Simulation summary

| crystal | symmetry | system | functional | volume per atom [Å3/atom] |
|---|---|---|---|---|
| BST50 | P4/mmm, tetragonal | -0.75% uniaxial deformation along [001] | GGA-PBE | 12.6 |